Calculated properties

Calculations on Mg1 O2 Zn1 in C2/m with PBE yield a d_min(Zn–any atom) of 2.155 Å.